formula; symmetry; case; method; remark; limiting carrier injection barrier from rutile TiO2 (HSE06) [eV]; HSE06 hole injection barrier from rutile TiO2 [eV]; electron barrier height Φe from rutile-phase TiO2 at the lowest-energy face calculated with HSE06 [eV]
samarium(III) bromide; Cmcm; (010) facet; band alignment (HSE06, as a correction to r²SCAN+rVV10); 4f levels left out; -0.84; -0.84; 1.13
AlTe; C2/m; (20-1) surface; band alignment (HSE06, as a correction to r²SCAN+rVV10); -; -3.22; -3.22; 1.67
Cd2Si2SbAs3; Pc; (100) surface; band alignment (HSE06, as a correction to r²SCAN+rVV10); -; -3.13; -3.13; 1.14